At the r²SCAN level, V_As near the Al2O3/As-terminated In0.5Ga0.5As(001) interface (3.8 Å into the In0.5Ga0.5As from interface 1, the upper As-terminated (001) face of In0.5Ga0.5As against Al2O3, at a site bonded to 2 Ga + 2 In) (remark: one site in one model; a metastable level in HSE06; includes a wider rearrangement of the stack; not converged with the cell's size; the same calculation in HSE06 missed its lab check) shows a transition level above valence band of In0.5Ga0.5As (0/-1) of 0.18 eV.